DFT results

Compound  Symmetry  System  Theory  Remark  Result
La-doped HfO2/SiO2 on Si(001)  -  mean line of the regular O atoms inside the amorphous SiO2 on the channel's upper face in a stack  HSE06 ΔSCF  one small model of the interface  core-level O 1s binding energy (from the valence band maximum of Si, calibrated to one measured line) 532.13 eV
Si(111), with one F on each top Si atom  -  etch step ClF(g) → Cl (on the site's own Si) + F (on the site's own Si), with the surface's Si-Si (the named bond) and Si-F parted (the first reaction of ClF near the Si-Si back bond of (*Si)3SiF), 1.15 nm² cell  r2SCAN+rVV10  -  F-Cl distance at the transition state (a bond that the reaction breaks) 1.88 Å; lower bound on the transition state's imaginary frequency 427 cm-1
TiSi  Pnma  interstitial F, under 1 bar of F2, if no compound forms  RPBE on rescaled r2SCAN geometries  not checked against measurements  log10 of the solubility in F atoms per host atom (100 °C) -4.2; log10 of the solubility in F atoms per host atom (400 °C) -4.5; log10 of the solubility in F atoms per host atom (800 °C) -4.5
Co-decorated Σ9 (221)[1$\bar{1}$0] symmetric tilt grain boundary in fcc Cu  -  on Cu sites, solute coverage 5.21 atoms/nm²  LDA + Landauer transport  the same calculation in r2SCAN missed its lab check on pure metals' clean boundaries; the solute hardly binds there; the solute's site lies off the boundary plane; what a magnetic solute adds depends strongly on the functional  specific resistance of one spin channel alone (spin up) 0.562 fΩ m²; specific resistance of one spin channel alone (spin down) 1.64 fΩ m²
isolated neutral C–F atom pair  -  lowest electronic state found, head-on collision, vs. center-of-mass energy  scalar-relativistic LDA  not checked against measurements  distance of closest approach (at 1000 eV) 0.2285 Å; distance of closest approach (at 3000 eV) 0.1253 Å
gaseous Ti(iPr)(OMe)3⁻  -  doublet, anion of: isopropyltrimethoxotitanium  ωB97X-D3(BJ)  -  Ti-C distance (center to ligand) 2.180 Å; shortest Ti-O distance (center to ligand) 1.900 Å; longest Ti-O distance (center to ligand) 1.928 Å; smallest C-Ti-O angle 103 degrees; largest C-Ti-O angle 106 degrees; smallest O-Ti-O angle 108 degrees
unsupported 8-cation-layer ZrO$_2$ (011) slab cleaved from the monoclinic P21/c phase  -  HCl coverage of 3 per 38 Å² on each side  r2SCAN on r2SCAN+rVV10 geometries  not checked against measurements; sensitive to the arrangement of H  magnitude of the difference between its faces' vacuum levels 0.00 eV
shorted FeCAP made of (111)-oriented Pca21 Hf$_{0.5}$Zr$_{0.5}$O$_2$ and Ru(0001) electrodes  -  6 cation planes thick, ordered alloy, hcp Ru strained to fit the film, abrupt single-domain model, polarization counted from cubic fluorite, with Ta in place of all the outermost cations and 1/2 O added for each outermost cation at its top interface, polarized away from the top interface  RPBE on r2SCAN+rVV10 geometries  not checked against measurements  shift of the top interface's electron barrier from the stoichiometric interface's -0.57 eV
thermal ALD of CoAl on Al/Co-terminated CoAl(110) from CoCp2, then AlH3(N(CH3)3)  -  doses: 10 Pa for 2 s then 100 Pa for 10 s, with 5 s purges  a mean-field microkinetic model on r2SCAN+rVV10//rev-vdW-DF2 (worse than guessing on published processes)  this model missed its lab check; the model has no sink for the precursor's carbon, so any that stays limits growth; the slab's lower magnetic state isn't used; the cycles deposit an excess of the co-reactant's metal, with solid AlN favoured; the co-reactant alone keeps depositing its own metal  net Al growth per cycle (400 °C) 410000 atoms/nm²; net Co growth per cycle (400 °C) 0.00 atoms/nm²
pre-reactive complex of MoO$_2$I$_2$ and H$_2$O in their gas-phase addition to form MoO(OH)$_2$I$_2$  -  spin multiplicity 1  ωB97X-D3(BJ)  -  H-O distance (bond that the reaction breaks) 0.97 Å; H-O Mayer bond order (bond that the reaction breaks) 0.95; Mo-O distance (bond that the reaction forms) 2.39 Å; Mo-O Mayer bond order (bond that the reaction forms) 0.25; H-O distance (bond that the reaction forms) 3.53 Å; H-O Mayer bond order (bond that the reaction forms) 0.00
bare TiN(100)  -  N atom (in C6H18HfN3; bonded to 2 C and Hf, and to Ti of the surface; one of 2 alike) of the adsorbed product of the step Hf(NMe2)4 → Hf(NMe2)3* + NMe2*, coverage 0.86 per nm²  PBEsol ΔSCF on r2SCAN+rVV10 geometries  not checked against measurements; the program warned about the relaxation's electronic state; the product may have lower forms; the hole is probably overscreened in this small cell  core-level N 1s binding-energy shift (relative to N bonded to 2 C and Hf in gaseous Hf(NMe2)4, after adding the adsorbate-free surface's work function) -0.85 eV
Si$_2$H$_6$ adsorbed on a clean amorphous InGaZnO$_4$ surface  -  coverage 0.86 per nm², reacted: split into SiOH3 (with O from the surface, unbound) and SiH3 (on O), 1 Si-Si bond opened  rev-vdW-DF2//r2SCAN+rVV10  not checked against measurements; one small patch, and a learned potential made the glass; other products may be lower  reactive adsorption energy from the gas (negative if exothermic) -2.54 eV
Ru(0001), with a quarter layer of O in hcp hollows (2×2)  -  reaction Pt(MeCp)Me3 → Pt(MeCp)Me2* + Me* (dissociative adsorption), 1.01 nm² cell  r2SCAN+rVV10  -  Bader charge of the reacting Ru atom at the transition state 0.21 e; Bader charge of the reacting Pt atom at the transition state 0.52 e; Bader charge of the reacting C atom at the transition state -0.41 e
Al$_2$O$_3$ film on the As-terminated GaAs(001) substrate  -  model's only Al atom bonded to two As and two O in the amorphous Al2O3 in a stack  PBEsol on HSE06 geometries  atoms' shifts narrowly missed their lab check; one small model of the interface; the frozen core made Al's shifts 12% off in test molecules  initial-state Al 2p binding-energy shift (relative to the mean line inside the amorphous Al2O3) -0.69 eV
uncovered (110) face of tungsten  -  surface W atom (bonded to 10 W, and to O and C of the adsorbate; level with the adsorbate-free surface's top heavy atom; one of 3 alike) beside the adsorbed product of the step Mo(CO)6 → Mo(CO)5* + CO*, surface coverage 0.88 nm⁻²  PBEsol ΔSCF on r2SCAN+rVV10 geometries  its lab check passed, but had no case like this; the product may have lower forms  core-level W 4f7/2 binding energy (from the Fermi level, calibrated to one measured line) 31.44 eV; core-level W 4f7/2 binding-energy shift (relative to the substrate's own line) 0.05 eV
gaseous GeOI  -  name: iodooxogermanium  PBE0-D3(BJ)//ωB97X-D3(BJ)  not checked against measurements; probably a little low, as the bonds to iodine come out too short  vertical electron affinity 2.94 eV; anion vertical detachment energy 3.57 eV
decomposition of adsorbed Ni(PF$_3$)$_4$ to adsorbed Ni(PF$_3$)$_3$ and adsorbed PF$_3$ on Al/Ni-terminated NiAl(110)  -  -  harmonic transition-state theory on RPBE//rev-vdW-DF2  the reactant is unbound in this method, so this means little  log10 of the forward rate constant in s⁻¹ (200 °C) -1.8; log10 of the forward rate constant in s⁻¹ (300 °C) 0.9; log10 of the forward rate constant in s⁻¹ (400 °C) 2.9
single W adatom supported on a MoTe$_2$ monolayer sheet  -  -  r2SCAN+rVV10  this method missed its lab check on metal adatoms; the adatom is metastable, as it's lower once it enters or rearranges the surface  adsorption energy from the free atom (negative if bound) -1.641 eV
the aqueous conversion of [NbOF2(OH)3]²⁻ (octahedral, singlet) to [NbO2F2(OH)]²⁻ (trigonal bipyramidal, singlet)  -  balanced by liquid water  PBE0-D3(BJ)/SMD//B3LYP-D4 with no outer waters  not checked against measurements  standard Gibbs energy change at 25 °C 2.4 kJ/mol
beta-Si$_3$N$_4$  -  Ge substitutional on N (GeN), charge 0, spin 1/2, on the N site with 3 Si at a mean 1.73 Å, about C3h symmetry, nucleus: Si with 4 N at 1.71 to 1.74 Å, 4.4 Å from the atom with the most spin, mean of 6 alike  HSE06  this charge is never the stable one; the isotropic part lacks core polarization  isotropic ²⁹Si hyperfine coupling a -4.14 MHz; axial ²⁹Si hyperfine coupling b (A∥ = a + 2b) -0.48 MHz
amorphous multicomponent oxide with In, Ga and Zn cations in a mole ratio of 2:1:2  -  metal atom (of those within 4 Å) whose 1s level changes most at an O vacancy (charge +2)  r²SCAN  such values missed their lab check; a learned potential made the glass; some sites include a lasting rearrangement of the glass  size of the quadrupole coupling C_Q of ⁶⁷Zn (mean over 5 sites where that is Zn) 20.5 MHz; size of the quadrupole coupling C_Q of ⁶⁷Zn (lowest of 5 sites where that is Zn) 17.6 MHz; size of the quadrupole coupling C_Q of ⁶⁷Zn (highest of 5 sites where that is Zn) 25.8 MHz; scatter (1σ) of the size of the quadrupole coupling C_Q of ⁶⁷Zn (over 5 sites where that is Zn) 3.2 MHz
ZrO$_2$:Ge (Pca2₁, Ge on 6.25% of cation sites)  -  Zr$_{30}$Ge$_2$O$_{64}$ SQS (one configuration), (001) film strained biaxially by 0%, collective polarization reversal with role reversal of polar and spacer layers  HSE06 on r2SCAN+rVV10 geometries  not checked against measurements  switching barrier 14.9 meV per formula unit
protolytic elimination of HCl from SiH$_2$Cl$_2$ + CH$_3$CH(CH$_3$)OH to form SiH$_2$ClOCH(CH$_3$)$_2$ in the gas phase  -  -  transition-state theory with Eckart tunneling on ωB97M-V//ωB97X-D3(BJ)  this method missed its lab check on rates  log10 of the reaction probability per collision (100 °C, high-pressure limit) -9.9; log10 of the reaction probability per collision (200 °C, high-pressure limit) -9.1; log10 of the reaction probability per collision (300 °C, high-pressure limit) -8.6; log10 of the reaction probability per collision (400 °C, high-pressure limit) -8.2
SiH4 adsorbed on fluorinated wurtzite ZnO(0001), with 5.6 bridging F per nm²  -  coverage 0.92 per nm², intact  r2SCAN+rVV10  the slab has an unscreened polarization field; a bond of the surface opens  deformation energy of the surface 1.51 eV; deformation energy of the adsorbate 1.49 eV; interaction energy of the deformed adsorbate and surface -3.51 eV; nonlocal dispersion term of the adsorption energy -0.22 eV; zero-point energy change on adsorption 0.14 eV; highest harmonic wavenumber of the adsorbate 2253 cm-1
LuOsB$_2$  Pnma, no. 62  r²SCAN meta-GGA geometry, axes labelled c, a, b from longest to shortest  r²SCAN  -  ballistic conductance per area (across the (001) plane) 0.229 ×10¹⁵ S/m²; ballistic conductance per area (across the (100) plane) 0.261 ×10¹⁵ S/m²; ballistic conductance per area (across the (010) plane) 0.231 ×10¹⁵ S/m²; ballistic conductance per area (across the (110) plane) 0.249 ×10¹⁵ S/m²; ballistic conductance per area (across the (101) plane) 0.235 ×10¹⁵ S/m²; ballistic conductance per area (across the (011) plane) 0.230 ×10¹⁵ S/m²
an isolated pair of neutral W and Pb atoms  -  lowest electronic state found, relative to the separate atoms  scalar-relativistic PBE0  not checked against measurements  interaction energy (1 Å apart) 348.9 eV; interaction energy (1.1 Å apart) 223.9 eV
wurtzite AlN  P6$_3$mc, no. 186  Pb substitutional on Al (PbAl), charge state +1, free-carrier scattering neglected, defect concentration 1 × 10²⁰ cm⁻³, directionally averaged  PBEsol (partly with r2SCAN force constants) + T-matrix and Boltzmann transport  the same calculation in r2SCAN missed its lab check on dopants that give free carriers; the defect's scattering is probably a little low; from a small supercell, whose images affect the defect strongly  lattice thermal conductivity at 300 K (free paths limited by boundaries to 20 nm) 28.3 W/(m K); lattice thermal conductivity at 300 K (free paths limited by boundaries to 100 nm) 57.6 W/(m K); lattice thermal conductivity at 300 K (free paths limited by boundaries to 1000 nm) 83.4 W/(m K)
Zn(acac) adsorbed on Ir(111)  -  acac: acetylacetonate  rev-vdW-DF2  -  net Bader charge on the adsorbate 0.05 e; work function change on adsorption (one adsorbate per 1.03 nm²) -1.07 eV; highest harmonic wavenumber of the adsorbate 3042 cm-1
trisilylamine adsorbed on bare monoclinic HfO2(-111)  -  coverage 0.76 per nm², intact  r2SCAN+rVV10  at best metastable, as a reacted form is lower in r2SCAN+rVV10  shortest bond from adsorbate N to surface Hf 2.43 Å; shortest bond from adsorbate H to surface Hf 2.12 Å; shortest bond from adsorbate Si to surface O 1.67 Å; largest change in Si-H bond length on adsorption 0.244 Å; largest change in Si-N bond length on adsorption 0.151 Å
•Si≡SiO2 dangling-bond center close to the interface between SiO$_2$ and (110)-oriented Si$_{0.75}$Ge$_{0.25}$ biaxially strained to Si  -  1.4 Å into the amorphous SiO2 from interface 1, total charge 0, reaction: Si• + H2O → Si-OH + H  HSE06  one path at one site in one model; the released atom ends up bonded, not free; an end point may not be fully relaxed; more than one step, with one saddle converged; the path dips below its start; not checked against measurements  forward barrier 0.48 eV
gaseous SnFI  -  name: fluoroiodotin  ωB97M-V//ωB97X-D3(BJ)  -  Sn 5p share of the extra electron's orbital in the relaxed anion 88 %; I 5p share of the extra electron's orbital in the relaxed anion 6 %; root-mean-square radius of the extra electron's orbital in the relaxed anion 2.1 Å
ordered Hf$_{0.5}$Zr$_{0.5}$O$_2$  Pc, no. 7  Sc–H complex (Sc$_{Hf}$–H$_{i}$), orthorhombic (polar), alternately stacked (001) planes of Hf and Zr, defect charge -2, C1 point symmetry  PBEsol at r2SCAN's lattice  -  bond length H-Zr (at the defect) 1.972 Å